First-principles data

Q: What does ωB97M-V//ωB97X-D3(BJ) give for the gas-phase protolysis RuF5 + (CH3)2NNH2 → Ru(CH3N(CH3)NH)F4 + HF?
A: The κ_Eckart at the highest TS (100 °C, quartet path) is 1, the κ_Eckart at the highest TS (200 °C, quartet path) is 1, the κ_Eckart at the highest TS (300 °C, quartet path) is 1 and the κ_Eckart at the highest TS (400 °C, quartet path) is 1.

Task: estimate the r2SCAN+rVV10 result for the etch step (*Ge)2(*SiF)GeF → (*Ge)2GeF2 + *Si (F moving from its neighbour; once the site has reacted with 1 F2) on clean Si₀.₅Ge₀.₅(100)-p(2×2) with buckled dimers (periodic slab with a lateral area of 1.22 nm²) (remark: this method missed its lab check on barriers; one random arrangement of the alloy).
Answer: forward barrier height ΔE‡ 2.45 eV and reverse barrier height 0.06 eV

Task: estimate the binary-encounter-Bethe (BEB) theory on G0W0 levels//ωB97X-D3(BJ) result for gaseous SiMe2(OSiMe3) (name: dimethyl(trimethylsiloxo)silicon) (remark: this method missed its lab check).
Answer: peak electron-impact total ionization cross section (TICS) 24.5 Å²

Task: estimate the r²SCAN result for substitutional Mn solute on the Re site at the (0001) deformation fault (I2) in Re (P6₃/mmc) (remark: not checked against measurements).
Answer: E_seg at the site nearest the fault plane, negative for binding -0.124 eV

Task: estimate the harmonic transition-state theory on RPBE//rev-vdW-DF2 result for the reaction RhCl3* → RhCl2* + Cl* on Rh(111) precovered with 7.9 NH per nm² (1.01 nm² cell) (remark: the layer rearranges into a higher form than its reference, and a lower one may exist; may be too fast, as any rise to the separated fragments isn't counted).
Answer: log10 of the forward rate constant in s⁻¹ at 200 °C 8.6, log10 of the forward rate constant in s⁻¹ at 300 °C 9.4, log10 of the forward rate constant in s⁻¹ at 400 °C 10.0 and log10 of the probability of reaction per impinging gas molecule at 300 °C, provided the layer does not block it 0.0

Q: What does HSE06 on r2SCAN geometries give for an O atom (bonded to 3 Ga; 2.72 Å from the defect) at interstitial H (charge -1; as a hydroxyl; nearest metals Ga at 2.4 Å, Ga at 2.4 Å, Ga at 2.5 Å, Ga at 2.7 Å and In at 2.9 Å) in amorphous In-Ga oxide (In:Ga = 1:2) (remark: such values missed their lab check; a learned potential made the glass; metals trap two of the electrons, and in HSE06 such forms are almost never as stable as charge +1; includes a lasting rearrangement of the glass)?
A: The ¹⁷O quadrupolar coupling constant C_Q is 6.20 MHz.

Task: estimate the RPBE//rev-vdW-DF2 result for the reaction cyclo[CCCHCHCH]* → CHCHCHCC* on Hf/N-terminated HfN(100) (remark: not checked against measurements).
Answer: reaction energy E_rxn, non-interacting separate adsorbates 0.43 eV

Task: estimate the rev-vdW-DF2 result for Nb_3 on clean AlN(10-10) (best structure from the search, no reaction with the substrate) (remark: the same calculation in r2SCAN+rVV10 missed its lab check; the flat form isn't level).
Answer: cluster binding energy per atom vs. separated adatoms on the surface (positive = bound) 1.29 eV, E_detach (one atom to an isolated adatom) 2.48 eV and ΔE per atom relative to bulk metal 1.88 eV

Q: What does HSE give for Se(O) in corundum-type Ga₂O₃ (remark: a further charge may be stable)?
A: The maximum stable charge state is 6 e and the lower end of the stable charge-state range is 0.00 e.

Q: What does ωB97X-D3(BJ) give for gaseous Cu(acac)(OOH) (acac: acetylacetonate)?
A: The total dipole moment is 4.04 D.

Q: What does r²SCAN give for a Ga atom (bonded to 4 O; 3.03 Å from the defect) at interstitial H (charge -1; as a hydroxyl; nearest metals Ga at 2.3 Å, Ga at 2.4 Å, In at 2.6 Å, In at 2.8 Å and Ga at 3.0 Å) in non-crystalline In-Ga oxide of metal composition In:Ga = 2:1 (remark: such values missed their lab check; a learned potential made the glass; it may ionize in a larger cell; metals trap two of the electrons, and in HSE06 such forms are almost never as stable as charge +1; includes a lasting rearrangement of the glass)?
A: The NQCC C_Q for Ga-71 is 23.3 MHz and the electric field gradient asymmetry parameter is 0.74.

Q: What does PBE0-D3(BJ)//ωB97X-D3(BJ) give for the gas-phase reaction HfCl₃F + HCl → HfCl₄ + HF (remark: the same calculation in ωB97M-V missed its lab check on transition metals' reaction enthalpies)?
A: The enthalpy of reaction at 298 K is 18.2 kJ mol⁻¹.

Q: What does harmonic transition-state theory on RPBE//rev-vdW-DF2 give for OH* → H* + O* on Al/Ru-terminated RuAl(110)?
A: The log10 of the forward rate constant in s⁻¹ at 200 °C is 4.9, the log10 of the forward rate constant in s⁻¹ at 300 °C is 6.3, the log10 of the forward rate constant in s⁻¹ at 400 °C is 7.2 and the common logarithm of the rate constant of the back reaction in s⁻¹ per site, at 300 °C and unit coverages is 1.4.

Q: What does CCSD(T)//ωB97X-D3(BJ) give for gaseous TaCl4(OH) (name: tetrachloro(hydroxo)tantalum) (remark: not checked against measurements)?
A: The ionisation energy (vertical) is 11.25 eV, the adiabatic ionization potential is 10.08 eV, the VEA is 2.01 eV, the EA_ad is 2.34 eV and the vertical detachment energy of the anion is 2.62 eV.

Q: What does r2SCAN ΔSCF give for an In atom (with a share of the trapped electrons; neighbours O at 2.09, 2.15, 2.21 and 2.34 Å; nearest metal Zn at 2.93 Å; 2.01 Å from the defect) at an O vacancy (charge 0; the missing O was bonded to 4 In; nearest metals In at 2.0 Å, In at 2.0 Å, In at 2.5 Å, In at 2.6 Å and In at 3.3 Å) in non-crystalline In-Zn oxide of metal composition In:Zn = 2:1 (remark: not checked against measurements; a learned potential made the glass; it may ionize in a larger cell; includes a lasting rearrangement of the glass)?
A: The In 3d core-level shift (CLS) from the mean In binding energy in the pristine film is -0.70 eV.

Task: estimate the GGA-PBEsol result for the band of the twist of CH2 bonded to two C (mixed with the bend of CH bonded to two C and Ir; the lower in wavenumber of 2 such; one mode per cell) at the reacting site after the step O-H* + Ir(MeCp)(chd) → O-Ir(chd)* + MeCpH (chd = 1,3-cyclohexadiene) on α-cristobalite SiO₂(101) slab bearing 4.9 single silanols (≡Si-OH) per square nanometer of surface (lateral cell size 1.6 nm²) (remark: such values missed their lab check in r2SCAN+rVV10; the product may have lower forms).
Answer: wave number (harmonic) 1154 cm⁻¹

Task: estimate the HSE result for a Mg(Hf)-Sc(Hf) pair in HfZrO₄ (hafnium zirconium oxide) (Pc) (chemically ordered alloy, most stable configuration at every charge state) (remark: the pair may not be bound; not checked against measurements).
Answer: relaxation volume of the defect with charge -3, electron chemical potential at the VBM 4.3 Å3, ΔV_rel (q = -3, EF = EC) -0.9 Å3, dΔE_f/dε for (001) in-plane biaxial strain (positive in tension), q = -3, εF = 0 at the VBM -42 meV/% and strain derivative of the defect formation energy under uniaxial tension along [100], charge state -3, Fermi level at the VBM 46 meV/%

Q: What does HSE give for a Si atom (bonded to 4 C at 1.85 to 1.96 Å; 3.0 Å from the defect's centre; 5.3 Å into the 4H-SiC from the other interface) at interstitial H (charge +1; 7.3 Å into the 4H-SiC from the interface) in a stack of 4H-SiC(11-20) surface covered with nitrided SiO₂ (remark: one small model of the interface)?
A: The Si IAO charge (ground state) is 1.11 e.

Task: estimate the r²SCAN result for a self-supporting film (orientation (001), thickness 1.99 nm) of intermetallic Al₃Hf (I4/mmm) (D0₂₂ structure, 9 atomic layers, Al-terminated on both faces) (remark: not checked against measurements).
Answer: per-atom excess energy E_exc vs. bulk (0 K, extra atoms vs. Al metal) 0.145 eV/atom and excess energy normalised by nominal surface area (T = 0 K, extra atoms referred to aluminum metal) 1.36 J/m^2

Q: What does rev-vdW-DF2 give for H₂ adsorbate on the Si-terminated (011) surface of PtSi (axis setting b < a < c) precovered with 6.3 Cl atoms per nm² (simulation cell of 1.58 nm² in the surface plane)?
A: The net Bader charge of the adsorbate is 0.00 e, the adsorption-induced work function shift Δφ is 0.00 eV and the highest unscaled harmonic adsorbate frequency ω_max is 4288 cm⁻¹.

Q: What does r²SCAN give for (Zn, Hf) co-doped layered hexagonal AlN with 16.7% Zn and 16.7% Hf on the cation sites, layers held flat (-3% biaxial strain relative to the wurtzite phase's (0001) plane, one Al₃₂Zn₈Hf₈N₄₈ SQS cell) (remark: not checked against measurements)?
A: The energy above the wurtzite film is 517.5 meV per formula unit.

Q: What does HISS + one-dimensional multiphonon theory with HSE06 coupling give for Co(Si) in β-SiC (spin magnetic moments of 1 and 2 μB in charge states 0 and -1, respectively, metastable in charge state -1) (remark: from an extrapolated curve; such values missed their lab check badly, and real capture can be far faster)?
A: The direct NMP electron capture cross section, 300 K, charge state 0 is 2.8e-19 cm².

Task: estimate the r²SCAN result for a C(Si)-S(Si) pair in Si-I (μ_tot(q = +1) = 1 μB, μ_tot(q = 0) = 0 μB) (remark: from an extrapolated curve; such barriers missed their lab check, and real ones can be far lower).
Answer: classical hole capture barrier at charge 0 from the configuration coordinate diagram 0.05 eV

Task: estimate the LAK on r2SCAN geometries result for an In atom (neighbours O at 2.04, 2.09, 2.14, 2.23 and 2.26 Å; nearest metal Zn at 3.03 Å; 3.67 Å from the defect) at an O vacancy with one H 2.4 Å away (charge 0; as H on metal; the missing O was bonded to 2 In and 1 Zn; the metals nearest to the vacant site are In at 1.8 Å, Zn at 1.8 Å, In at 2.4 Å, In at 3.1 Å and Zn at 3.7 Å) in amorphous In-Zn oxide (In:Zn = 1:2) (remark: not checked against measurements; a learned potential made the glass; the isotropic part lacks core polarization; this form is never the stable one in HSE06).
Answer: isotropic hyperfine parameter a for In-115 17.4 MHz, principal value of A(¹¹⁵In) with the smallest magnitude 15.7 MHz, second-strongest principal hyperfine coupling to the indium-115 nucleus 16.4 MHz and ¹¹⁵In HFCC (largest-magnitude principal component) 20.2 MHz

Q: What does HSE give for an O(S)-Ti(Mo) pair in molybdenite (MoS₂) (P6₃/mmc) (2H phase, experimental lattice parameters, -2 charge state, Cs symmetry)?
A: The length of the defect's O-Ti bond is 2.008 angstrom.

Task: estimate the detailed balance with unit sticking on r2SCAN+rVV10//rev-vdW-DF2 result for SiH₃F adsorbed on a Si-terminated ZrSi₂(021) slab (axes c < a < b) (remark: the same calculation in rev-vdW-DF2 missed its lab check on binding energies).
Answer: lg(k_des/s⁻¹) at T = 200 °C 10.8, lg(k_des/s⁻¹) at T = 300 °C 11.6 and lg(k_des/s⁻¹) at T = 400 °C 12.1

Q: What does HISS give for N(O) in hexagonal La₂O₃ (μ_tot(q = +2) = 1 μB, μ_tot(q = +1) = 0 μB) (remark: one charge is never the lowest (negative U); such values missed their lab check)?
A: The E(q = +2, Req of q = +1) − E(q = +2, Req of q = +2) is 1.36 eV, the dimensionless Huang–Rhys coupling constant S for the defect relaxing in charge state +2 from its charge +1 geometry is 44, the ħω_eff, charge state q = +2, along the +2/+1 configuration coordinate is 27 meV, the E(q = +1, Req of q = +2) − E(q = +1, Req of q = +1) is 1.30 eV, the dimensionless Huang–Rhys coupling constant S for the defect relaxing in charge state +1 from its charge +2 geometry is 45 and the ħω_eff, charge state q = +1, along the +2/+1 configuration coordinate is 25 meV.

Task: estimate the r²SCAN result for an O atom (bonded to 2 Ga and 1 Zn; 3.90 Å from the defect) at interstitial H (charge -1; as a hydroxyl; nearest metals Ga at 2.4 Å, Ga at 2.4 Å, Ga at 2.6 Å, Ga at 2.9 Å and Ga at 3.0 Å) in amorphous Ga-Zn oxide (Ga:Zn = 2:1) (remark: such values missed their lab check; a learned potential made the glass; metals trap two of the electrons; includes a lasting rearrangement of the glass).
Answer: ¹⁷O quadrupolar coupling constant C_Q 5.74 MHz and electric field gradient asymmetry parameter 0.28

Task: estimate the r2SCAN+rVV10 result for Ba₅Zr₄O₁₃ (Ruddlesden-Popper) (stress-free, space group Ccce) (remark: not checked against measurements; its symmetry isn't settled).
Answer: mean bond distance around Ba 2.924 angstrom, shortest bond distance involving barium 2.628 angstrom, effective CN of Ba atoms 10.6, greatest distance of any Ba atom from its ideal site 0.06 angstrom, mean bond distance around Zr 2.098 angstrom and shortest bond distance involving zirconium 2.088 angstrom

Q: What does r2SCAN+rVV10 give for the band of the O-H stretch of OH bonded to two Hf (2 modes per cell) at the reacting site before the step O-H* + HfCp2Cl2 → O-Hf(C5H5)2Cl* + HCl on hydroxylated monoclinic HfO2(-111), with 2.3 terminal OH and 2.3 bridging OH per nm² (1.3 nm² cell) (remark: such values missed their lab check in r2SCAN+rVV10; other bonds also changed, which the equation doesn't show)?
A: The minimum harmonic wavenumber among the band's modes is 3754 cm⁻¹ and the position of the band's highest-lying mode in the harmonic approximation is 3764 cm⁻¹.

Q: What does GGA-PBEsol give for Zn diffusion along the Rh(111)/O-terminated α-quartz SiO₂(0001) coincidence interface (periodic interface cell with 13:4 surface cells, 13.9° between the lattices, SiO₂ strain -1.5% × -1.5%) (remark: the same calculation in r2SCAN missed its lab check; an idealized interface)?
A: The Em of the substitutional Zn–Rh vacancy pair along [-101] is 2.59 eV, the Em of the substitutional Zn–Rh vacancy pair along [1-21] is 2.59 eV, the barrier to zinc migration by an interstitial or interstitialcy mechanism along [-101] is 1.29 eV and the barrier to zinc migration by an interstitial or interstitialcy mechanism along [1-21] is 1.29 eV.

Task: estimate the harmonic transition-state theory on rev-vdW-DF2 result for CF₂C(O)CC(CF₂)O(ads) → CF₂C(O)CC(CF)O(ads) + F(ads) on Al/Cu-terminated η2-CuAl(001) in the b < c < a axis setting (remark: this method missed its lab check on barriers; the saddle has no imaginary mode on a rigid slab).
Answer: log10 of the forward rate constant in s⁻¹ at 200 °C 9.4, log10 of the forward rate constant in s⁻¹ at 300 °C 9.9, log10 of the forward rate constant in s⁻¹ at 400 °C 10.2 and common logarithm of the rate constant of the back reaction in s⁻¹ per site, at 300 °C and unit coverages -4.5